crystal	space group	system	method	remark	result
Cl diffusion along the coincidence-site-lattice interface between Cu(111) and Ru(0001)	-	matched at 13:12 surface cells, rotated by 16.1°, Ru strained by -2.7% and -2.7%	r²SCAN	this method missed its lab check; an idealized interface	relative stability of substitutional Cl (energy above the lowest-energy Cl state there) 0.04 eV; relative energy of the substitutional Cl–vacancy pair on Cu sites, referenced to the most stable Cl state there 0.00 eV; relative energy of the Cl interstitial or interstitialcy, referenced to the most stable Cl state there 1.39 eV
the product complex of the gas-phase ligand exchange SiBr3CH3 + Al(CH3)3 → SiBr2(CH3)2 + Al(CH3)2Br	-	singlet	PW6B95-D3(BJ)//ωB97X-D3(BJ)	not checked against measurements	enthalpy relative to the separated reactants at 298 K -139.8 kJ mol⁻¹
baddeleyite-type hafnia	-	Zr–F defect pair (Zr_Hf–F_O), in its lowest form at each charge	HSE06	not checked against measurements	change in defect formation energy at -1.5% volumetric strain under hydrostatic deformation, charge state +1, Fermi level at the VBM 5 meV; change in defect formation energy at +1.5% volumetric strain under hydrostatic deformation, charge state +1, Fermi level at the VBM -22 meV; strain-induced shift in formation energy under -2% in-plane biaxial strain on (001), q = +1, EF = E_VBM -58 meV; strain-induced shift in formation energy under +2% in-plane biaxial strain on (001), q = +1, EF = E_VBM -13 meV; strain-induced shift in formation energy for charge state q = +1 with EF at the valence band maximum, uniaxial stress along [100], ε = -1% -27 meV; strain-induced shift in formation energy for charge state q = +1 with EF at the valence band maximum, uniaxial stress along [100], ε = +1% 22 meV
nickel monoaluminide	Pm-3m, No. 221	random substitution of aluminum by zinc, 6.1 per 100 lattice sites, or 12% of the Al sites	r2SCAN on PBEsol geometries	-	approximate relative contribution of nickel to the PDOS at EF 91 %; approximate relative contribution of aluminum to the PDOS at EF 7 %; approximate relative contribution of zinc to the PDOS at EF 2 %
zinc-blende GaP	F-43m	P on Ga's site, charge +1, spin 1/2, about C3v symmetry, nucleus: Ga with 4 P at 2.34 to 2.36 Å, 2.34 Å from the atom with the most spin, mean of 3 alike	r2SCAN on HSE06 geometries	the isotropic part lacks core polarization; in a test radical the isotropic part was over 25% off the all-electron value	A_iso(⁶⁹Ga) -33.4 MHz; ⁶⁹Ga anisotropic hyperfine parameter b (A∥ = a + 2b) 1.44 MHz
amorphous In-Zn oxide (In:Zn = 5:1)	-	In atom (bonded to 6 O at 2.07 to 2.40 Å), defect-free, quenched sample 5	LAK on r2SCAN geometries	such values missed their lab check, which had only other elements; a learned potential made the glass	¹¹⁵In quadrupole coupling C_Q (eQV_zz/h) -313 MHz
amorphous gallium-zinc oxide (5:1 Ga:Zn)	-	O atom (bonded to 3 Ga; 2.50 Å from the defect) at an O vacancy with one H 2.1 Å away (charge -1; as H on metal; the missing O was bonded to 3 Ga; the metals nearest to the vacant site are Ga at 1.5 Å, Ga at 1.6 Å, Ga at 2.1 Å, Ga at 3.2 Å and Zn at 3.3 Å)	LAK on r2SCAN geometries	such values missed their lab check; a learned potential made the glass; metals trap two of the electrons	NQCC C_Q for ¹⁷O 4.96 MHz
HZO	Pc, No. 7	Si–Si defect pair (Si_Hf–Si_Hf), polar orthorhombic phase, Hf and Zr in alternate (001) planes, charge +1, spin 1/2, about C1 symmetry, nucleus: O with 1 Si at 1.81 Å and 2 Zr at 2.33 to 2.66 Å, with the most spin	HSE06	a lower, rearranged state exists	isotropic part of the ¹⁷O hyperfine tensor -50.6 MHz; anisotropic ¹⁷O hyperfine coupling constant b (A∥ = a + 2b) -114 MHz; ¹⁷O quadrupole coupling constant -10.4 MHz; asymmetry parameter η 0.60; Voronoi atomic spin population ρ 0.717 electrons; s contribution to the site's PAW-sphere spin magnetisation 0.012 electrons
OH-functionalized amorphous SiO2 at 4.1 OH/nm²	-	etch step (*O)SiF3 + HF(g) + MeOH(g) → *OH + CH3OH(g) + SiF4(g) (HF breaking the last Si-O back bond, with MeOH as the proton's relay; once the site has reacted with 2 HF), at the Si that starts bonded to F at 1.56, F at 1.57, F at 1.57 and O at 1.60 Å, whose 1.60 Å bond breaks, 1.45 nm² cell	HSE06-D3(BJ)//r2SCAN+rVV10	not checked against measurements; one patch of a glass that a learned potential made; one site of one small amorphous model; the surface is metastable, as it has a lower form	combined adsorption energy E_ads of both molecules in the pre-reaction complex (negative if favourable) -1.22 eV; reaction energy ΔEr (free reactants → free products) 0.14 eV; reaction energy E_rxn (separated reactants to separated products, best of the sites sampled) -0.15 eV; energy of reaction from infinitely separated reactants to surface-bound products prior to desorption -0.85 eV
thermal ALD of Ir on Ir(111) from Ir(cod)Cp, then O3, then H2	-	doses: 10 Pa for 2 s then 100 Pa for 10 s then 100 Pa for 10 s, with 5 s purges, cod: 1,5-cyclooctadiene	a mean-field microkinetic model on rev-vdW-DF2 (worse than guessing on published processes)	this model missed its lab check; the model has no sink for the precursor's carbon, so any that stays limits growth; no growth of Ir; that may be false, as this functional puts deposition too far uphill	net Ir deposition per ALD cycle at 100 °C 0.00 atoms/nm²; net Ir deposition per ALD cycle at 200 °C 0.00 atoms/nm²
the aqueous reaction Si(CH3)2(OSiH3)(CH=CH2) + H2O → Si(OH)(CH3)2(CH=CH2) + SiH3(OH)	-	undissociated molecules at 1 mol/L in pure water, no explicit solvent	ωB97M-V/C-PCM//B3LYP-D4	checked against only a few measurements	ΔG_rxn at 25 °C 8.5 kJ mol⁻¹
amorphous indium-gallium oxide (1:5 In:Ga)	-	O atom (of a hydroxyl; neighbours Ga at 1.86 Å (which has 4 O), Ga at 1.96 Å (5 O); H at 0.982 Å; 0.98 Å from the defect) at interstitial H (charge +1; as a hydroxyl; nearest metals Ga at 2.3 Å, Ga at 2.4 Å, Ga at 2.5 Å, Ga at 2.8 Å and Ga at 3.4 Å)	r2SCAN with a full core hole	such values missed their lab check; a learned potential made the glass; includes a lasting rearrangement of the glass	O K-edge XANES onset shift (same atom, with defect minus without) 1.24 eV; O K-edge XAS spectral centroid relative to that of the same atom in the absence of the defect 0.73 eV
HCOOH* + F* → HCOO* + HF* on Rh(111) (9.9 F/nm² precoverage)	-	1.01 nm² cell	optB88-vdW//rev-vdW-DF2	the same calculation in rev-vdW-DF2 missed its lab check on clean surfaces' barriers; an adsorbed state may be short-lived; only an estimate, as no saddle converged	ETS − E(separately adsorbed products) 1.30 eV
ClO⁻-mediated Si–H bond oxidation of the Si model cluster Si(SiH3)2F–H in water	-	3 further explicit waters, etchant at 1 mol/L, multistep oxidation	LC-ωPBE-D3(BJ)/SMD//B3LYP-D4	this method missed its lab check	Gibbs free energy of the reactant complex relative to the separated reactants at 25 °C 22.9 kJ mol⁻¹; G(adduct intermediate) − G(separated reactants) at 25 °C 1.4 kJ mol⁻¹; free energy of the second transition state with respect to the isolated reactants, H–O bond making, Si–H bond breaking and O–Cl bond breaking, 25 °C 77.2 kJ mol⁻¹; ΔG(separated reactants → product complex) at 25 °C -396.1 kJ mol⁻¹
alpha-Al2O3	R-3c	Au on Al's site, charge +1, spin 1/2, about C1 symmetry, nucleus: O with 3 Al at 1.91 to 2.08 Å and 1 Au at 2.01 Å, 2.01 Å from the atom with the most spin	HSE06	-	isotropic part of the ¹⁷O hyperfine tensor -15.7 MHz; anisotropic ¹⁷O hyperfine coupling constant b (A∥ = a + 2b) -6.96 MHz; ¹⁷O quadrupole coupling constant -6.92 MHz; asymmetry parameter η 0.51; Voronoi atomic spin population ρ 0.035 electrons; s contribution to the site's PAW-sphere spin magnetisation 0.002 electrons
4H-SiC	P63mc	Be on Si's site next to Ge on Si's site, 4H polytype, charge -1, spin 1/2, on the hexagonal site of Si and the hexagonal site of Si, about C1 symmetry, nucleus: Be with 3 C at 1.83 to 1.84 Å, part of the defect, 2.23 Å from the atom with the most spin	DD-PBE0 on HSE06 geometries	-	⁹Be Fermi contact parameter 2.05 MHz; axial component b of the beryllium-9 hyperfine tensor (A∥ = A_iso + 2b) -1.36 MHz; beryllium-9 nuclear quadrupole coupling constant (NQCC) 1.56 MHz; Voronoi atomic spin population ρ 0.052 electrons
clean AlAs(110)	-	reaction InCH3(g) → InCH3* (adsorption of a growth species), 1.36 nm² cell	r2SCAN+rVV10	its k-points omit Γ, so the gap may be too wide	slab HOMO level before adsorption, relative to the vacuum level -5.81 eV; E_LUMO − E_vac of the slab before adsorption -3.96 eV; vacuum-aligned HOMO energy of the slab with the molecule adsorbed -5.46 eV; E_LUMO − E_vac of the slab with the molecule adsorbed -3.66 eV
Si(100)-(2×1), with one H on each dimer atom	-	gain peak (mostly the Si-H stretch of SiH bonded to three Si; the higher in wavenumber of 2 such) in the infrared difference spectrum (after less before, reacting groups only, field normal to the surface, 20 cm-1 line width) of the step Si-H* + Mo(NtBu)2(NMe2)2 → Si-Mo(NtBu)2(NMe2)* + HNMe2, 1.2 nm² cell	r2SCAN+rVV10	the product may have lower forms	harmonic frequency 2188 cm⁻¹
monoclinic ZrO2	P21/c	Tc on Zr's site, charge -3, spin 1, about C1 symmetry, nucleus: Tc with 4 O at 1.98 to 2.13 Å and 2 Zr at 2.71 to 2.75 Å, part of the defect and with the most spin	r2SCAN on HSE06 geometries	this charge is never the stable one; the ground state is unsure	Voronoi atomic spin population ρ 1.813 electrons
α-AlF3(01-12) at its sixfold site	-	reaction Al(CH3CN)2* + 3 F* → Al vacancy + AlF3(CH3CN)2(g) at a top Al atom (originally bonded to 6 F), 1.92 nm² cell	r2SCAN+rVV10	not checked against measurements; a state may be metastable	energy required for desorption of the etch product 5.27 eV
interstitial Si near the interface of SiO2 on Si(001) (model 3)	-	5.4 Å into the Si from interface 1, bonded to 4 Si at charge +2, bonded to 4 Si at charge -1	HISS	one site in one model; a metastable level in HSE06; its depth differs with its charge; the same calculation in HSE06 missed its lab check	Fermi energy relative to the Si VBM at which charge states +2 and +1 are equally stable 0.74 eV
hydrogenated amorphous carbon (a-C:H) with 36% H (modelled as C96H54)	-	reaction C=C + HBr → C(Br)-CH of one molecule with one C=C bond, at one 1.34 Å bond picked as typical, with the attacked C bonded to 1 H and 2 C, and the double bond's other C to 3 C at angles of 113° and 127° to the bond, before the molecule comes	r2SCAN+rVV10	the glass is a bond-switching model	Bader charge on the attacked C atom 0.06 e; q_Bader of the double bond's other C -0.18 e
β-silicon nitride	-	vacancy–P defect pair (v_N–P_Si), on the N site with 3 Si neighbours at a mean 1.74 Å, net spin 1 μB at charge -1 and 0 μB at charge -2	HSE06 + one-dimensional multiphonon theory	one charge is never the lowest (negative U); the carrier changes its orbital on the way; such values missed their lab check badly, and real capture can be far faster	electron capture cross-section σn at 300 K via direct multiphonon emission, defect charge q = -1 before capture 9.7e-17 cm²; electron capture cross-section σn at 150 K via direct multiphonon emission, defect charge q = -1 before capture 1.5e-17 cm²; electron capture cross-section σn at 450 K via direct multiphonon emission, defect charge q = -1 before capture 2.3e-16 cm²; Cn (300 K, direct multiphonon capture, defect charge q = -1 before capture) 1.3e-09 cm³/s; Ea of the electron capture cross section around 300 K, defect initially in charge state -1 0.06 eV
wurtzite gallium(III) nitride	P63mc, No. 186	H–As defect pair (H_i–As_N), charge 0, spin 1/2, about Cs symmetry, nucleus: N with 4 Ga at 1.93 to 1.97 Å, 1.97 Å from the atom with the most spin	HSE06	this charge is never the stable one	¹⁴N isotropic hyperfine coupling constant 32.0 MHz; nitrogen-14 anisotropic hyperfine parameter (A∥ − a)/2 2.83 MHz; ¹⁴N nuclear quadrupole coupling constant 0.37 MHz; asymmetry parameter η 0.73; Voronoi atomic spin population ρ 0.065 electrons; s contribution to the site's PAW-sphere spin magnetisation 0.011 electrons
IGZO	P2/m, No. 10	Li–Al defect pair (Li_Zn–Al_Zn), with its cations ordered, net spin 1 μB at charge +1 and 0 μB at charge 0	HSE06	from an extrapolated curve; such values missed their lab check	lattice relaxation energy in charge state +1, starting from the relaxed structure of charge state 0 1.22 eV; Huang–Rhys factor on the q = +1 potential energy surface, starting from the q = 0 structure 45
reaction Ru(dmbd)(CO)3* → Ru(dmbd)(CO)2* + CO* on Al-terminated RuAl(100) precovered with 14.9 Al per nm²	-	1.61 nm² cell, dmbd: 2,3-dimethylbutadiene	rev-vdW-DF2	this method missed its lab check on clean surfaces' barriers; the surface itself rearranges; an adsorbed state may be short-lived; the saddle has no imaginary mode on a rigid slab; the layer is metastable; the saddle is mainly another motion than the bond's breaking	activation energy from the adsorbed reactant 0.79 eV
amorphous multicomponent oxide with In, Ga and Zn cations in a mole ratio of 2:1:3	-	In atom (bonded to 5 O; 3.08 Å from the defect) (the higher in coupling of 2 such) at an O vacancy with one H 3.6 Å away (charge -1; as H on metal; the missing O was bonded to 1 In, 2 Ga and 1 Zn; the metals nearest to the vacant site are Ga at 1.3 Å, In at 1.7 Å, Zn at 2.7 Å, Ga at 3.1 Å and Zn at 3.3 Å)	HSE06 on r2SCAN geometries	such values missed their lab check, which had only other elements; a learned potential made the glass; metals trap two of the electrons, and in HSE06 such forms are almost never as stable as charge +1	¹¹⁵In quadrupole coupling C_Q (eQV_zz/h) 199 MHz
surface step Ru(acac)2(CO)2* → Ru(acac)2(CO)* + CO* on a slab of Ru(10-15) carrying 8.9 preadsorbed H atoms per nm²	-	1.69 nm² cell, acac: acetylacetonate	r2SCAN+rVV10//rev-vdW-DF2	the same calculation in rev-vdW-DF2 missed its lab check on clean surfaces' barriers	activation energy from the adsorbed reactant 0.04 eV
interstitial C in the Mo(111) subsurface	-	1.9 C atoms/nm², most stable site up to 2.15 Å deep	BEEF-vdW on rescaled rev-vdW-DF2 geometries	the same calculation in rev-vdW-DF2 missed its lab check on pure metals	energy change on absorbing C from CH4(g) and releasing 2 H2(g) (negative if energetically favourable) 2.19 eV; energy relative to adsorbed C 0.92 eV
amorphous multicomponent oxide with In, Ga and Zn cations in a mole ratio of 1:4:1	-	O atom (bonded to 2 In, 1 Ga and 1 Zn at 1.87 to 2.34 Å), defect-free, quenched sample 6	LAK on r2SCAN geometries	such values missed their lab check; a learned potential made the glass; the sign means little, as η is near 1	NQCC C_Q for ¹⁷O 2.43 MHz
Ta3N5 glass	-	reaction Ta-N + HBr → Ta-Br + H-N of one molecule with one Ta-N bond, at one 2 Å bond picked for a low transition state, with the attacked Ta bonded to 5 N, and the leaving N to 3 Ta at angles of 113° and 137° to the bond	r2SCAN+rVV10	a learned potential made the glass; other bonds change too; the molecule splits at another bond first; the attacked bond doesn't fully break	change in zero-point energy on reaction (from the free molecule and the empty glass) 0.16 eV
interstitial H near the interface of pseudomorphic In0.5Ga0.5As on InP(001)	-	3.1 Å into the In0.5Ga0.5As from interface 1, bonded to 1 As at charge +1, bonded to 1 Ga at charge -1	r²SCAN	one site in one model; shallow levels aren't counted	stable charge state across the In0.5Ga0.5As band gap 1 e